First-principles data

r2SCAN on r2SCAN+rVV10 geometries predicts that the reaction Ga-O + H2O → Ga-OH + H-O of one molecule with one Ga-O bond in Ga2O3 (amorphous) (at one 1.79 Å bond picked for a low product, with the attacked Ga bonded to 4 O, and the leaving O to 2 Ga at an angle of 103° to the bond) (remark: the same calculation in r2SCAN+rVV10 missed its lab check on reaction energies; a learned potential made the glass; other bonds change too; the search is unsure in glasses with a metal; the attacked bond doesn't fully break) has an energy change on reaction, starting from the free gas and the gas-free glass (negative when favoured) of -1.05 eV.

r²SCAN gives an O atom (bonded to 3 Ga; 2.92 Å from the defect) at an O vacancy holding one H (charge +1; as H on metal; the missing O was bonded to 3 Ga; nearest metals Ga at 1.8 Å, Ga at 2.2 Å, Ga at 2.4 Å, Ga at 3.3 Å and Ga at 3.5 Å) in amorphous gallium-zinc oxide (5:1 Ga:Zn) (remark: such values missed their lab check; a learned potential made the glass) a ¹⁷O quadrupole coupling C_Q (eQV_zz/h) of 5.03 MHz and an electric-field-gradient (EFG) asymmetry η of 0.61.